Crystal; System; Method; Remark; Δμz per cell (z outward, surface after the step minus surface before, any gaseous product removed) [e Å]
(101) face of α-cristobalite (SiO2) bearing 4.9 single silanols (≡Si–OH) per square nanometre; "reaction La-O-H* + SiCl4 → La-O-SiCl3* + HCl (next cycle's ligand exchange; following O-H* + LaCp3 → O-La(C5H5)2* + CpH and then O-La(C5H5)2* + H2O → O-La(C5H5)(OH)* + CpH and then O-La(C5H5)(OH)* + H2O → O-La(OH)2* + CpH; the grafted La is bonded to two O and two OH of the surface), 1.63 nm² cell"; r2SCAN+rVV10; the starting surface has a lower form; -0.29